With r²SCAN, we obtain for an unsupported (111) film with a thickness of 1.18 nm, made of Mo [Im-3m, no. 229] (13 atomic layers, with 5.8 Cl atoms/nm² adsorbed in an ordered layer on the top face) an adsorption height of Cl relative to the highest film atom of 1.65 Å and a shortest Cl–Mo adsorbate–substrate distance of 2.50 Å.